Computed values

LaRhCuZn (R3m, rhombohedral)
functional: PBEsol
energy of formation: -0.40 eV per atom

(1 0 0) Ru₃Ir surface (Imm2, orthorhombic), 8.1-Å-thick slab
functional: LDA
remark: doubtful: it includes the strain energy of another functional's geometry
surface energy: 4.27 J/m²

ScGe₂TaO₈ (I4̄, tetragonal), neutral missing germanium atom (v_Ge) (site 2 of 2), 24-atom simulation cell
functional: HSE06
computed widest gap near the Fermi level: 2.439 eV
computed gap between filled and empty levels: 2.439 eV
net spin moment of the cell: 4 μB
largest spin moment on one atom: 0.834 μB

(112̄0) Ru₃Pt₂Ni surface (P3m1, trigonal), 8.1-Å-thick slab
functional: HSE06
remark: doubtful: it includes the strain energy of another functional's geometry
surface energy: 2.70 J/m²

(0 1 0) Ba₂SiO₂S₂ surface (P2₁/m, monoclinic), 15.1-Å-thick slab
functional: MS-PBEl
ionization potential: 5.39 eV

BaPdCuGa₂ (Cmme, orthorhombic), palladium-site gold (Au_Pd), 1 in every 6 substituted
functional: r2SCAN
lattice constant a: 6.282 Å
lattice constant b: 6.237 Å
lattice constant c: 10.84 Å
mean distance from the doped site to its 4 nearest neighbours: 2.587 Å
change in volume per atom: 0.463 %

brookite titania (Pbca, orthorhombic)
functional: HSE06
remark: doubtful: it includes the strain energy of another functional's geometry
energy of formation: -3.21 eV per atom
lab value: formation enthalpy = -941.8 kJ/mol (brookite, 298 K)

Zn₄HgSeTe₄ (P1, triclinic)
functional: GW (G₀W₀@HSE06)
computed band gap: 1.97 eV

Ge₇Si₃C₄ (Cm, monoclinic), neutral native germanium interstitial (Geᵢ), 42-atom simulation cell
functional: LDA
density of states within about 0.4 eV of the Fermi level: 0.166 states/eV per atom

Al₄SeS₃Te₂ (Cm, monoclinic)
functional: HSE06
energy of formation: -0.97 eV per atom

Mg₂CdS₂Te (Cm, monoclinic)
functional: r2SCAN
volume: 21.2 Å³ per atom

Y2GaTe (Cmcm), (001) surface, 6.2 Å film
functional: HSE06
remark: doubtful: it includes the strain energy of another functional's geometry
surface energy: 1.11 J/m²

Ti₄VGe₃ (I4/mcm, tetragonal)
functional: LDA
density of states within about 0.4 eV of the Fermi level: 0.905 states/eV per atom

CsAcS₂ (R3m, rhombohedral), neutral missing sulfur atom (v_S) (site 2 of 2), supercell size: 28 atoms, reference: pure elements
functional: HSE06
remark: doubtful: it includes the strain energy of another functional's geometry
defect formation energy: 4.96 eV

Ba3Au2Zn2As4 (P-3m1)
functional: PBEsol0
computed widest gap near the Fermi level: 0.674 eV
computed gap between filled and empty levels: 0.674 eV

(112̄0) CsClF₆ surface (R3̄m, rhombohedral), 8.6-Å-thick slab
functional: HSE06
computed smallest direct gap: 3.966 eV